Simulation summary

At the VASP (PBE) level, Sb solute in (001)-oriented Si (−4% strain) in contact with Al at Δμ = −0.215 eV shows a surface free energy of 1.14 J m⁻², a chemical potential for surface clearing of -0.403 eV, a separation from the nearest phase boundary of 0.19 eV and a ΔE (segregation) of -2.15 eV. At the VASP (PBE) level, Ge solute in (001)-oriented Si (−3% strain) in contact with Br at Δμ = −0.6 eV shows a surface free energy of 0.978 J m⁻², a chemical potential for surface clearing of -0.872 eV, an average surface stress f of -0.171 N/m, a separation from the nearest phase boundary of 0.21 eV and a ΔE (segregation) of -0.0456 eV.